Simulation summary

Compound & Case & Method & Remark & Activation barrier (from the adsorbed state) [eV] & Overall barrier (largest rise from any state to a later one, desorption included) [eV] \\
\hline
α-cristobalite SiO$_{2}$(101) with 4.9 single Si-OH groups per nm² & reaction O-Ta(NMe2)4* + OH → O-Ta(NMe2)3(OH)* + NMe2 (ligand's substitution by a radical; following O-H* + Ta(NMe2)5 → O-Ta(NMe2)4* + HNMe2; the grafted Ta is bonded to one O of the surface), periodic surface cell, 1.63 nm² & ωB97M-V//r2SCAN+rVV10 & not checked against measurements; a lower path may exist; an electron probably moves on adsorption; the saddle may be that of another motion; the surface has already gained unpaired spins & 0.87 & 1.04 \\